Computed values

1. S adsorbed on Si(100)-(2×1):Cl, one Cl per dimer atom, surface coverage 0.85 /nm²: RPBE-D3//r2SCAN+rVV10 (remark: not checked against measurements; a bond of the surface opens) binding energy to the surface (negative if bound) -3.78 eV
2. ZrCl$_4$ adsorbed on the bare a-InGaZnO$_4$ surface (a = amorphous), 0.86 intact molecules per nm²: rev-vdW-DF2//r2SCAN+rVV10 (remark: not checked against measurements; one small patch, and a learned potential made the glass) binding energy to the surface (negative if bound) -3.14 eV